{"formula": "inverse spinel MgGa2O4", "sg": "Imma", "case": "-2.4% strain along [010], no Poisson relaxation", "xc": "r2SCAN", "ΔE vs. the undeformed cell [meV atom⁻¹]": 6.744, "uniaxial stress σ (positive in tension) [GPa]": -9.097}
{"formula": "Ru5Rh", "sg": "Pmm2", "xc": "MACE-MPA-0 (machine-learned potential)", "heat of formation [eV/atom]": 0.00}
{"formula": "Zr2VRu3Si3 (zirconium vanadium ruthenium silicide)", "sg": "Amm2", "case": "under +1.8% shear between [100] and [010]", "xc": "RPBE", "net magnetic moment μ [μB/atom]": 0.16}
{"formula": "W2SSe3", "sg": "P3m1", "xc": "rSCAN", "remark": "doubtful: it includes the strain energy of another functional's geometry", "heat of formation [eV/atom]": -0.69}
{"formula": "La2MnCoPb2", "sg": "P-4m2", "xc": "MACE-MPA-0 (machine-learned potential)", "remark": "without LO-TO splitting", "highest phonon wavenumber at q = 0 (without LO–TO splitting) [1/cm]": 174}
{"formula": "ordered Mg0.5Cd0.5Se0.75Te0.25", "sg": "Cm", "case": "-1.2% biaxial strain parallel to (001)", "xc": "HSE06@PBE", "computed Eg^dir [eV]": 1.706}
{"formula": "Ca3AsCl3", "sg": "Pm-3m", "xc": "r2SCAN", "heat of formation [eV/atom]": -2.31}
{"formula": "Sr2ZrTaO6 (strontium zirconium tantalum oxide)", "sg": "P4/mmm", "xc": "r2SCAN", "mass density [g/cm³]": 6.575, "average distance from each atom to its closest neighbor [Å]": 2.201, "a [Å]": 4.090, "cell parameter along the c axis [Å]": 8.204, "avg. NN distance at the Sr site (12 neighbors) [Å]": 2.895}
{"formula": "Mg2PI", "sg": "P3m1", "xc": "rSCAN", "computed bandgap [eV]": 1.60}
{"formula": "Ge3Si2C", "sg": "P3m1", "case": "-1.5% biaxial strain in the (0001) plane", "xc": "AM05", "average volume per atom [Å3/atom]": 18.0}
{"formula": "C15 HfNi2", "sg": "Fd-3m", "xc": "vdW-DF-cx", "remark": "without LO-TO splitting", "highest phonon wavenumber at q = 0 (without LO–TO splitting) [1/cm]": 375}
{"formula": "Ti3MoS8 (titanium molybdenum sulfide)", "sg": "P-6m2", "case": "uniaxially strained by +2.4% along [11-20]", "xc": "PBE", "computed bandgap [eV]": 0.00}
{"formula": "ordered Na0.75Li0.25NbO3", "sg": "C2", "xc": "PBEsol", "average volume per atom [Å3/atom]": 13.5}
{"formula": "cubic PbTiO3", "xc": "r2SCAN", "directionally averaged hole effective mass (harmonic mean) [m_0]": 0.449}
{"formula": "ZrO2 (zirconium oxide)", "sg": "Pca2_1", "case": "-1% biaxial strain parallel to (001)", "xc": "PBEsol", "computed bandgap [eV]": 3.86, "measured": "unstrained ZrO2 (phase not stated): band gap 5.8 eV (indirect)"}
{"formula": "CuAlNBr", "sg": "R3m", "xc": "vdW-DF-cx", "average volume per atom [Å3/atom]": 16.6}